Computed values

formula, space group, system, method, remark, net moment [μB per atom], experiment
CrMnIrSi, -, "(110) film, about 8 Å thick, with V for the outermost Cr", GGA-PBEsol, doubtful, 0.3, -
Hf2Co6B, -, "(111) film, about 9 Å thick (on the ordered crystal's own axes)", GGA-PBEsol, -, 0.4, -
MnPtTe4, P2/m, -, BEEF-vdW, -, 0.4, -
MnTe4 (manganese telluride), P4/mcc, -, r²SCAN, not the ground state; doubtful: it relaxed to a cell whose proportions differ from the given one's by over 8%, 0.9, -
FePtCu2 intermetallic, I-4m2, "(100) surface plane, 5.5 Å thick layer", r2SCAN+rVV10, -, 0.9, -
Hf3Mn2Ag intermetallic, P4/mmm, "(110) surface plane, 8.8 Å thick layer", r²SCAN, -, 0.4, -
Ti3VO8 (titanium vanadium oxide), Immm, -, HSE, -, 0.1, -
Nb2MnSi2, P4/mbm, "(100) surface, 12.6 Å film", r²SCAN, not the ground state, 0.6, -
TiFe2Rh intermetallic, -, "(110) film, slab thickness of about 8 Å", MS-B86bl, doubtful, 1.2, -
Ag2NiO2Se2Sr2 (100), I4/mmm, 5.9 Å thick layer, HISS, -, 0.2, -
CrB4 (chromium boride), Pnnm, "(001) surface plane, 4.2 Å thick layer", LDA, -, 0.2, -
PdNi4, I4/mmm, -, HSE, -, 0.8, -
Co2NiAl intermetallic, I-4m2, "(100) surface plane, 7.3 Å thick layer", LDA, -, 0.6, -
UAs2 (uranium arsenide), P4/nmm, -, LDA, -, 0.4, -
Ru3Pt2Ni intermetallic, Cm, "(010) surface plane, 4.1 Å thick layer", GGA-PBEsol, -, 0.2, -
C14 Laves phase Ni2U, -, -, GGA-PBEsol, doubtful, 0.4, saturation moment per atom = 0.04 μB
TaV2Co5, I4/mmm, "(100) surface, 5.4 Å film", r²SCAN, doubtful, 0.5, -
BrClI10Mn4, Imm2, -, rev-vdW-DF2, -, 1.0, -
Mn5Co6Ge (manganese cobalt germanide), Immm, -, r²SCAN, -, 1.8, -
Fe4Pt intermetallic, I4/m, "(110) surface plane, 9.2 Å thick layer", HSE, -, 2.6, -
YCo2P2 (yttrium cobalt phosphide), P4/nmm, -, GGA-PBEsol, -, 0.1, -
fergusonite GdNbO4, -, -, HSEsol, -, 1.2, -
Ti2Mn3Si (titanium manganese silicide), P63/mmc, "(10-10) surface plane, 8.2 Å thick layer", r²SCAN, doubtful, 0.9, -
Pd5Ni4 intermetallic, Immm, -, GGA-PBEsol, -, 0.5, -